DFT results

- Ti2In5 [#127], Zr atom occupying a Ti lattice site, 1 in 8: r2SCAN+SOC near-Fermi-level density of states (DOS, window half-width ≈ 0.4 eV) 0.621 states/eV per atom
- GeO2, slab cut parallel to the (001) plane, about 10 Å thick, with Te for the outermost O: r2SCAN ionization energy 5.71 eV
- YbRu2Si2 [#139]: BEEF-vdW near-Fermi-level density of states (DOS, window half-width ≈ 0.4 eV) 0.361 states/eV per atom
- polar orthorhombic ZrO2, Pt atom occupying a Zr lattice site, 1 in 16: HSE12s+SOC computed largest energy gap near the Fermi level 4.471 eV, computed HOMO-LUMO gap 4.471 eV [lab value: undoped ZrO2 (phase not stated): band gap 5.8 eV (indirect)]
- InP [P42/mnm], (100) surface, 7.2 Å film: HSE06 ionization energy 5.65 eV [lab value: InP (F-43m): ionisation energy 5.65 eV ((100) face, cleaned and annealed surface, UV photoemission)]
- L12 VPd3: PBEsol net spin moment 0.30 Bohr magnetons per atom
- Y4AsSe3 [#65], neutral interstitial Se, 32-atom cell: PBEsol near-Fermi-level density of states (DOS, window half-width ≈ 0.4 eV) 0.367 states/eV per atom
- rhombohedral perovskite LaCuO3, Ag atom occupying a Cu lattice site, 1 in 8: PBEsol near-Fermi-level density of states (DOS, window half-width ≈ 0.4 eV) 0.263 states/eV per atom
- Ga5Al2As7 [#44], neutral Ga monovacancy (site 1 of 3), 28-atom cell: HSE06 computed HOMO-LUMO gap 0.000 eV
- I [C2], Te substituting for I (site 3 of 4), 1 in 24: HSE06+D3(BJ) computed HOMO-LUMO gap 0.776 eV, total spin magnetic moment of the cell 1 Bohr magnetons, largest atomic spin magnetic moment 0.448 Bohr magnetons
- Mn3Sn [#194], (10-10) face, 9.3 Å film: HSE06 net spin moment 2.72 Bohr magnetons per atom
- Li2ZnSiSeSTe2 [#1]: PBEsol volume per atom 23.8 A^3/atom